Simulation summary

r2SCAN+rVV10 predicts that a-Ge₀.₂Te₀.₇₄Se₀.₀₆ (remark: a learned potential made the glass) has a phonon heat capacity Cv(100 K) in the harmonic approximation of 0.175 J g⁻¹ K⁻¹, a phonon heat capacity Cv(150 K) in the harmonic approximation of 0.196 J g⁻¹ K⁻¹, a phonon heat capacity Cv(200 K) in the harmonic approximation of 0.205 J g⁻¹ K⁻¹, a phonon heat capacity Cv(250 K) in the harmonic approximation of 0.210 J g⁻¹ K⁻¹, a phonon heat capacity Cv(300 K) in the harmonic approximation of 0.213 J g⁻¹ K⁻¹ and a phonon heat capacity Cv(400 K) in the harmonic approximation of 0.216 J g⁻¹ K⁻¹.

r2SCAN+rVV10 predicts that amorphous Ta80Hf20 oxide (remark: a learned potential made the glass) has a phonon heat capacity Cv(100 K) in the harmonic approximation of 0.126 J g⁻¹ K⁻¹, a phonon heat capacity Cv(150 K) in the harmonic approximation of 0.183 J g⁻¹ K⁻¹, a phonon heat capacity Cv(200 K) in the harmonic approximation of 0.227 J g⁻¹ K⁻¹, a phonon heat capacity Cv(250 K) in the harmonic approximation of 0.261 J g⁻¹ K⁻¹, a phonon heat capacity Cv(300 K) in the harmonic approximation of 0.287 J g⁻¹ K⁻¹ and a phonon heat capacity Cv(400 K) in the harmonic approximation of 0.321 J g⁻¹ K⁻¹.

r2SCAN+rVV10 gives a-Mg₀.₃₉Al₀.₃₅Si₀.₂₆O₁.₄₄ (remark: a learned potential made the glass) a phonon heat capacity Cv(100 K) in the harmonic approximation of 0.258 J g⁻¹ K⁻¹, a phonon heat capacity Cv(150 K) in the harmonic approximation of 0.437 J g⁻¹ K⁻¹, a phonon heat capacity Cv(200 K) in the harmonic approximation of 0.589 J g⁻¹ K⁻¹, a phonon heat capacity Cv(250 K) in the harmonic approximation of 0.711 J g⁻¹ K⁻¹, a phonon heat capacity Cv(300 K) in the harmonic approximation of 0.808 J g⁻¹ K⁻¹ and a phonon heat capacity Cv(400 K) in the harmonic approximation of 0.943 J g⁻¹ K⁻¹.

r2SCAN+rVV10 predicts that amorphous Zr56Hf44 oxide (remark: a learned potential made the glass) has an electronic contribution to the dielectric constant of 4.66 and a static dielectric constant ε0 of 23.7.